First-principles data

formula; symmetry; case; theory; energy relative to the unstrained cell [meV/atom]; mean in-plane stress, positive in tension [GPa]
Hf2 N7 Ti3 Zr2; R3m; (0001)-plane biaxial strain: +0.75%; PET-OMAD-S (machine-learned potential); 1.402; 2.803